Simulation summary

r²SCAN+rVV10 gives Rb2CaCe2S6 (space group C2/m) a Ca quadrupolar coupling constant CQ (absolute value) of 1.39 MHz, a highest NQR transition frequency for Ca of 0.293 MHz, a Vzz(Ce) of 7.60 ×10²¹ V/m² and a Ce-site field-gradient asymmetry parameter of 0.06.
r²SCAN+rVV10 gives cubic Ce3GaBr3 (space group Pm-3m) a ratio of absorption cross-section to particle volume for a small sphere suspended in water at wavelengths of 400 to 700 nm of 30 μm²/μm³ and a ratio of absorption cross-section to particle volume for a small sphere suspended in water at wavelengths of 700 to 1350 nm of 9.6 μm²/μm³.
DFT (r2SCAN) predicts that cubic HfPd3 (space group Pm-3m) (remark: metallic, and in good metals electrons carry most of the heat) has an electronic thermal conductivity κe at 300 K estimated using the Wiedemann-Franz law of 54 W/mK, a bulk-to-shear modulus ratio of 2.16, a speed of sound (longitudinal) of 4.93 km/s, a transverse wave speed cT of 2.64 km/s, a Debye sound velocity vD of 2.94 km/s, a Debye temp. of 349 K and a lower limit of lattice thermal conductivity of 0.90 W/mK.
r²SCAN+rVV10 predicts that Rb2CuMoSe4 (space group Fddd) has a heat of formation of -0.86 eV/atom.
r²SCAN+rVV10 gives CsAlP2S7 (space group C2) an average Bader volume per Cs atom of 37.2 Å^3, an average Bader volume per Al atom of 4.7 Å^3, an average Bader volume per P atom of 10.2 Å^3 and an average Bader volume per S atom of 30.0 Å^3.
DFT (r2SCAN) gives tetragonal Sr2MgPt4Al3 (space group P-4m2) a spectral reflectance R(λ) at 450 nm of 56 %, a spectral reflectance R(λ) at 550 nm of 66 %, a spectral reflectance R(λ) at 633 nm of 66 % and a spectral reflectance R(λ) at 650 nm of 66 %.
r²SCAN+rVV10 gives hexagonal Ca6CuSb2 (space group P-62m) a shortest Ca–Cu bond length of 3.05 Å and a shortest Ca–Sb bond length of 3.18 Å.
DFT (r2SCAN) predicts that cubic MgNiRuGe (space group F-43m) has a number of electrons in occupied 3d states per Ni atom of 9.0, a barycentre of the filled part of the Ni 3d band referenced to the Fermi energy of -2.36 eV, a number of electrons in occupied 4d states per Ru atom of 7.9, a barycentre of the filled part of the Ru 4d band referenced to the Fermi energy of -2.62 eV, a number of electrons in occupied 4s states per Ge atom of 1.4 and a barycentre of the filled part of the Ge 4s band referenced to the Fermi energy of -10.22 eV.